## HfSi4C5 (space group Cm)
GLLB-SC results
hole mass (harmonic mean over directions): 0.959 m_e